We ran DFT-PBEsol on monoclinic AlScY6N8 (space group P2/m) and found that its crystal density is 5.642 g/cm^3, its nearest-neighbor distance averaged over all atoms is 2.339 Å, its unit-cell parameter a is 5.816 Å, its b-axis length is 3.340 Å, its c-axis lattice parameter is 11.03 Å and its conventional-cell β is 99.77 deg.

We ran DFT-PBEsol on ZrSiGe2 (space group P3m1) and found that its crystal density is 5.454 g/cm^3, its nearest-neighbor distance averaged over all atoms is 2.459 Å, its unit-cell parameter a is 3.570 Å, its c-axis lattice parameter is 14.60 Å and its average of the 4 shortest interatomic distances from the Zr site is 2.759 Å.

When triclinic Rh2NiCuF12 (space group P-1) is calculated with DFT-PBE, the crystal density is 4.584 g/cm^3, the nearest-neighbor distance averaged over all atoms is 1.953 Å, the unit-cell parameter a is 5.062 Å, the b-axis length is 5.399 Å, the c-axis lattice parameter is 8.764 Å and the average of the 6 shortest interatomic distances from the Ni site is 1.980 Å.

We ran DFT-PBE on tetragonal InAgTe2 (space group P4/mmm) and found that its crystal density is 7.123 g/cm^3, its nearest-neighbor distance averaged over all atoms is 3.011 Å, its unit-cell parameter a is 4.301 Å, its c-axis lattice parameter is 6.022 Å and its minimum nearest-neighbour distance for Ag is 3.011 Å. As measured, InAgTe2 (chalcopyrite, I-42d) has a density of 6.05 g/cm³ (298 K).

When cubic CdKF3 (space group Pm-3m) is calculated with DFT-PBEsol, the crystal density is 4.085 g/cm^3, the nearest-neighbor distance averaged over all atoms is 2.378 Å, the unit-cell parameter a is 4.392 Å and the average of the 6 shortest interatomic distances from the Cd site is 2.196 Å.

When Gd2S3-type Sc2O3 (space group Pnma) is calculated with DFT-PBE, the crystal density is 4.306 g/cm^3, the nearest-neighbor distance averaged over all atoms is 2.132 Å, the unit-cell parameter a is 8.279 Å, the b-axis length is 3.069 Å, the c-axis lattice parameter is 8.372 Å and the average of the 7 shortest interatomic distances from the Sc site is 2.208 Å. As measured, Sc2O3 (cubic, Ia-3) has a density of 3.864 g/cm³ (298 K).

When Al2CuO4 spinel is calculated with DFT-PBEsol, the crystal density is 4.564 g/cm^3, the nearest-neighbor distance averaged over all atoms is 1.918 Å, the unit-cell parameter a is 8.084 Å and the average of the 6 shortest interatomic distances from the Al site is 1.913 Å. Experiment gives Al2CuO4 (Fd-3m) a density of 4.55 g/cm³ (spinel, X-ray density) and a = 8.09 Å (H1_1 (spinel type), diffraction).

We ran DFT-PBEsol on CoRuCuAl (space group I-4m2) and found that its crystal density is 8.522 g/cm^3, its nearest-neighbor distance averaged over all atoms is 2.556 Å, its unit-cell parameter a is 3.747 Å, its c-axis lattice parameter is 6.952 Å and its average of the 12 shortest interatomic distances from the Ru site is 2.587 Å.

We ran DFT-PBE on tetragonal SnHgK2Br6 (space group P4/mmm) and found that its crystal density is 3.877 g/cm^3, its nearest-neighbor distance averaged over all atoms is 3.041 Å, its unit-cell parameter a is 5.710 Å, its c-axis lattice parameter is 11.52 Å and its average of the 2 shortest interatomic distances from the Br site is 2.863 Å.

We ran DFT-r2SCAN on cubic Ag3AsO4 (space group P-43n) and found that its crystal density is 6.622 g/cm^3, its nearest-neighbor distance averaged over all atoms is 1.959 Å, its unit-cell parameter a is 6.144 Å and its average of the 4 shortest interatomic distances from the As site is 1.711 Å. As measured, it has a density of 6.657 g/cm³ and a = 6.132 Å (H2_1, 90 K, diffraction).

When tetragonal SnCuO2 (space group P4/nmm) is calculated with rev-vdW-DF2, the crystal density is 6.050 g/cm^3, the nearest-neighbor distance averaged over all atoms is 2.025 Å, the unit-cell parameter a is 3.825 Å, the c-axis lattice parameter is 8.040 Å and the average of the 4 shortest interatomic distances from the Cu site is 1.953 Å.

We ran DFT-PBE on trigonal ZrCe2O6 (space group P-3m1) and found that its crystal density is 6.750 g/cm^3, its nearest-neighbor distance averaged over all atoms is 2.266 Å, its unit-cell parameter a is 3.801 Å, its c-axis lattice parameter is 9.193 Å and its minimum nearest-neighbour distance for Zr is 2.157 Å.

When cubic Ga4ZnCdO8 (space group F-43m) (+1% uniaxial strain along [001]) is calculated with DFT-PBEsol, the crystal density is 6.326 g/cm^3, the nearest-neighbor distance averaged over all atoms is 2.002 Å, the minimum first-shell distance around Ga is 1.982 Å, the maximum distance from Ga to its first-shell neighbors is 2.042 Å and the average lateral strain is -0.406 %.

We ran DFT-PBE on cubic Laves phase Co2Nb (+1.5% biaxial strain in the (001) plane) and found that its crystal density is 9.084 g/cm^3, its nearest-neighbor distance averaged over all atoms is 2.506 Å, its minimum first-shell distance around Nb is 2.763 Å, its maximum distance from Nb to its first-shell neighbors is 2.926 Å and its strain along the (001) plane normal is -1.326 %.

When hexagonal MnYS3 (space group P63/mmc) is calculated with DFT-PBE, the crystal density is 3.595 g/cm^3, the nearest-neighbor distance averaged over all atoms is 2.442 Å, the unit-cell parameter a is 4.177 Å, the c-axis lattice parameter is 14.67 Å and the average distance from the S site to its first coordination shell is 2.387 Å.

We ran DFT-PBEsol on orthorhombic Al2GaBP4 (space group Pmm2) and found that its crystal density is 2.989 g/cm^3, its nearest-neighbor distance averaged over all atoms is 2.241 Å, its unit-cell parameter a is 3.651 Å, its b-axis length is 3.668 Å, its c-axis lattice parameter is 10.72 Å and its average distance from the P site to its first coordination shell is 2.265 Å.

We ran DFT-PBEsol on trirutile Ta2ZnO6 and found that its crystal density is 8.416 g/cm^3, its nearest-neighbor distance averaged over all atoms is 1.994 Å, its unit-cell parameter a is 4.747 Å, its c-axis lattice parameter is 9.162 Å and its average of the 6 shortest interatomic distances from the Zn site is 2.108 Å.

We ran DFT-PBEsol on 3C-SiC (space group F-43m) (at 12 GPa) and found that its crystal density is 3.384 g/cm^3, its nearest-neighbor distance averaged over all atoms is 1.856 Å and its minimum nearest-neighbour distance for Si is 1.856 Å. When SiC (β, zincblende, F-43m) at ambient pressure is measured, the density is 3.217 g/cm³ (x-ray).

When monoclinic MoNbS4 (space group Pm) is calculated with PBE+D3(BJ), the crystal density is 4.981 g/cm^3, the nearest-neighbor distance averaged over all atoms is 2.416 Å, the unit-cell parameter a is 5.606 Å, the b-axis length is 3.234 Å, the c-axis lattice parameter is 6.129 Å and the conventional-cell β is 107.9 deg.

When trigonal In3PAs2 (space group P3m1) (P3m1 order with 17% unlike pairs) is calculated with DFT-PBEsol, the crystal density is 5.337 g/cm^3, the nearest-neighbor distance averaged over all atoms is 2.594 Å, the unit-cell parameter a is 4.244 Å and the c-axis lattice parameter is 20.96 Å.

When BaBiS2F (space group P4/nmm) is calculated with PBE+D3(BJ), the crystal density is 5.820 g/cm^3, the nearest-neighbor distance averaged over all atoms is 2.635 Å, the unit-cell parameter a is 4.138 Å, the c-axis lattice parameter is 14.31 Å and the average of the 4 shortest interatomic distances from the Ba site is 2.633 Å.

When orthorhombic NbTi3Si2Ge2 (space group Pmmm) is calculated with DFT-r2SCAN, the crystal density is 5.834 g/cm^3, the nearest-neighbor distance averaged over all atoms is 2.607 Å, the unit-cell parameter a is 3.641 Å, the b-axis length is 4.561 Å, the c-axis lattice parameter is 7.505 Å and the average of the 12 shortest interatomic distances from the Nb site is 2.839 Å.

When rhombohedral Na2Sb2O3S3 (space group R3) is calculated with DFT-PBE, the crystal density is 3.731 g/cm^3, the nearest-neighbor distance averaged over all atoms is 2.265 Å, the unit-cell parameter a is 5.513 Å, the c-axis lattice parameter is 22.00 Å and the average distance from the Sb site to its first coordination shell is 2.427 Å.

When rhombohedral Co2OS (space group R-3m) (spins alternating (11-20) planes) is calculated with DFT-PBEsol, the crystal density is 6.854 g/cm^3 and the nearest-neighbor distance averaged over all atoms is 2.125 Å.